{"formula": "LuCu4Ga", "sg": "Cmmm", "xc": "sX-LDA", "D(E) averaged from about 0.2 eV below to about 0.2 eV above EF [states/eV per atom]": 0.319}
{"formula": "La2NiSb", "sg": "Amm2", "case": "on the lattice of Sc2NiSb", "xc": "r2SCAN+rVV10", "D(E) averaged from about 0.2 eV below to about 0.2 eV above EF [states/eV per atom]": 0.674, "Fermi-surface average of vF [10⁵ m/s]": 3.939}
{"formula": "Ba", "sg": "Im-3m", "case": "+3% biaxial strain in the (001) plane", "xc": "HSEsol", "D(E) averaged from about 0.2 eV below to about 0.2 eV above EF [states/eV per atom]": 1.088, "Fermi-surface average of vF [10⁵ m/s]": 4.157, "E_strained − E_unstrained [meV atom⁻¹]": 4.307, "average in-plane stress (σxx + σyy)/2 (tensile > 0) [GPa]": 0.350}
{"formula": "1T-PtSe2", "sg": "P-3m1", "xc": "r2SCAN+SOC", "D(E) averaged from about 0.2 eV below to about 0.2 eV above EF [states/eV per atom]": 0.143}
{"formula": "Ba4GeP", "sg": "P4/mmm", "xc": "HISS", "D(E) averaged from about 0.2 eV below to about 0.2 eV above EF [states/eV per atom]": 0.544, "isotropic shear modulus μ (Hill approximation) [GPa]": 13.23, "VRH Young's modulus [GPa]": 34.31, "C11 [GPa]": 45.56, "C12 [GPa]": 26.15, "C13 [GPa]": 13.00}
{"formula": "CoNi2Cu", "sg": "P4/mmm", "case": "on the lattice of CoPt2Cu", "xc": "HSE06", "D(E) averaged from about 0.2 eV below to about 0.2 eV above EF [states/eV per atom]": 0.325, "spin polarization ratio near the Fermi energy [%]": -17.50, "maximum site-projected spin moment [μ_B]": 2.083}
{"formula": "La3GaC", "sg": "Pm-3m", "case": "with the lattice vectors of Gd3GaC", "xc": "r2SCAN", "D(E) averaged from about 0.2 eV below to about 0.2 eV above EF [states/eV per atom]": 0.647}
{"formula": "RuB", "sg": "P-6m2", "xc": "LDA", "D(E) averaged from about 0.2 eV below to about 0.2 eV above EF [states/eV per atom]": 0.270, "Fermi-surface average of vF [10⁵ m/s]": 6.776}
{"formula": "Sc2SbBi", "sg": "P63/mmc", "case": "at 4 GPa", "xc": "vdW-DF3-opt1", "D(E) averaged from about 0.2 eV below to about 0.2 eV above EF [states/eV per atom]": 0.232}
{"formula": "InAl2P2Bi", "sg": "P3m1", "case": "with the lattice vectors of InAl2P2Sb", "xc": "OFR2", "D(E) averaged from about 0.2 eV below to about 0.2 eV above EF [states/eV per atom]": 0.202}
{"formula": "Ba2SrCaCd", "sg": "P4/mmm", "xc": "r2SCAN-L", "D(E) averaged from about 0.2 eV below to about 0.2 eV above EF [states/eV per atom]": 1.608}
{"formula": "Au3In2Sn", "sg": "R32", "xc": "optB86b-vdW", "D(E) averaged from about 0.2 eV below to about 0.2 eV above EF [states/eV per atom]": 0.393}
{"formula": "Si3CGe2", "sg": "I-4m2", "case": "-1.2% uniaxial strain along [110]", "xc": "GFN1-xTB (tight binding)", "D(E) averaged from about 0.2 eV below to about 0.2 eV above EF [states/eV per atom]": 0.061, "E_strained − E_unstrained [meV atom⁻¹]": 0.900, "uniaxial stress (tension positive) [GPa]": -1.222}
{"formula": "rutile VO2", "sg": "P42/mnm", "case": "-1% uniaxial strain parallel to [110]", "xc": "r2SCAN", "D(E) averaged from about 0.2 eV below to about 0.2 eV above EF [states/eV per atom]": 0.454, "spin polarization ratio near the Fermi energy [%]": 100, "maximum site-projected spin moment [μ_B]": 0.966, "E_strained − E_unstrained [meV atom⁻¹]": 1.492, "uniaxial stress (tension positive) [GPa]": -4.945}
{"formula": "AuSn", "sg": "P21/m", "xc": "HSE06", "D(E) averaged from about 0.2 eV below to about 0.2 eV above EF [states/eV per atom]": 0.340, "Fermi-surface average of vF [10⁵ m/s]": 11.49}
{"formula": "La2BiO2", "sg": "I4/mmm", "xc": "r2SCAN+D4", "D(E) averaged from about 0.2 eV below to about 0.2 eV above EF [states/eV per atom]": 0.152}
{"formula": "Mo2Ru3Ni", "sg": "P3m1", "case": "sheared by +1.5% between the [11-20] and [1-100] axes", "xc": "LDA", "D(E) averaged from about 0.2 eV below to about 0.2 eV above EF [states/eV per atom]": 1.062}
{"formula": "Sn3Ge5", "sg": "R3m", "xc": "vdW-DF-C09", "D(E) averaged from about 0.2 eV below to about 0.2 eV above EF [states/eV per atom]": 0.118}
{"formula": "MgYPdCu", "sg": "F-43m", "xc": "WC", "D(E) averaged from about 0.2 eV below to about 0.2 eV above EF [states/eV per atom]": 0.634, "Fermi-surface average of vF [10⁵ m/s]": 5.842}
{"formula": "PdTeSe", "sg": "P3m1", "xc": "HSE06", "D(E) averaged from about 0.2 eV below to about 0.2 eV above EF [states/eV per atom]": 0.328, "Fermi-surface average of vF [10⁵ m/s]": 6.515}
{"formula": "CGe5Si2", "sg": "Pmm2", "xc": "r2SCAN", "D(E) averaged from about 0.2 eV below to about 0.2 eV above EF [states/eV per atom]": 0.054}
{"formula": "fluorite-type CoSi2", "xc": "r2SCAN", "D(E) averaged from about 0.2 eV below to about 0.2 eV above EF [states/eV per atom]": 0.325, "Fermi-surface average of vF [10⁵ m/s]": 7.856, "free-carrier plasma energy averaged over all directions [eV]": 6.537, "mean ρ0 × λ over crystal directions [10⁻¹⁶ Ω m²]": 9.377, "measured": "plasma energy = 5.8 eV (optical)"}
{"formula": "Hf2CSn MAX phase", "sg": "P63/mmc", "case": "sheared by +4.5% between the [1-100] and [0001] axes", "xc": "optB88-vdW", "D(E) averaged from about 0.2 eV below to about 0.2 eV above EF [states/eV per atom]": 0.379}
{"formula": "ScGe2", "sg": "Cmcm", "xc": "AM05", "D(E) averaged from about 0.2 eV below to about 0.2 eV above EF [states/eV per atom]": 0.411}
{"formula": "ScLa", "sg": "P4/nmm", "xc": "WC", "D(E) averaged from about 0.2 eV below to about 0.2 eV above EF [states/eV per atom]": 1.818}
{"formula": "NbZrN", "sg": "P4/nmm", "xc": "PBEsol", "D(E) averaged from about 0.2 eV below to about 0.2 eV above EF [states/eV per atom]": 0.687, "isotropic shear modulus μ (Hill approximation) [GPa]": 74.34, "VRH Young's modulus [GPa]": 198.5, "C11 [GPa]": 326.8, "C12 [GPa]": 166.2, "C13 [GPa]": 135.8}
{"formula": "Ag2CuRu", "sg": "I-4m2", "xc": "WC", "D(E) averaged from about 0.2 eV below to about 0.2 eV above EF [states/eV per atom]": 1.060, "Fermi-surface average of vF [10⁵ m/s]": 2.170, "spin polarization ratio near the Fermi energy [%]": -58.72, "maximum site-projected spin moment [μ_B]": 1.389}
{"formula": "NiPt", "sg": "Pm-3m", "xc": "vdW-DF3-opt2", "D(E) averaged from about 0.2 eV below to about 0.2 eV above EF [states/eV per atom]": 1.718}
{"formula": "LaPdGa6", "sg": "P4/mmm", "xc": "HSEsol", "remark": "doubtful", "D(E) averaged from about 0.2 eV below to about 0.2 eV above EF [states/eV per atom]": 0.249}
{"formula": "V2CuS4", "sg": "Imm2", "case": "at 10 GPa", "xc": "PBEsol", "D(E) averaged from about 0.2 eV below to about 0.2 eV above EF [states/eV per atom]": 0.586}
{"formula": "Sc3NiCu2", "sg": "Cmmm", "case": "at 4 GPa", "xc": "r2SCAN", "D(E) averaged from about 0.2 eV below to about 0.2 eV above EF [states/eV per atom]": 0.626}
{"formula": "LaScPt2Zn", "sg": "I-4m2", "case": "on the lattice of SrScPt2Zn", "xc": "r2SCAN", "D(E) averaged from about 0.2 eV below to about 0.2 eV above EF [states/eV per atom]": 0.719, "free-carrier plasma energy averaged over all directions [eV]": 3.866, "basal-plane Drude plasma energy ħω_p [eV]": 4.021, "Drude plasma energy ħω_p along the c axis [eV]": 3.537, "mean ρ0 × λ over crystal directions [10⁻¹⁶ Ω m²]": 13.97, "ρλ figure of merit for basal-plane transport [10⁻¹⁶ Ω m²]": 12.70}